Calculations on Sr2Ni3 (P-3m1) with HSE06 yield a calculated energy gap of 0.0 eV. With rev-vdW-DF2, we obtain for Bi<sub>2</sub>S<sub>2</sub>Se (R-3m, rhombohedral) a volume of 27 Å3/atom.